First-principles data

According to r2SCAN+rVV10, As on Mg's site in Mg3CdTe4 (space group P-43m) (an ordered alloy) has a Bader charge of the As atom (defect charge +1) of 0.31 e, a Bader charge of the As atom (defect charge 0) of 0.17 e, a Bader charge of the As atom (defect charge -1) of -0.22 e and a Bader charge of the As atom (defect charge -2) of -0.71 e.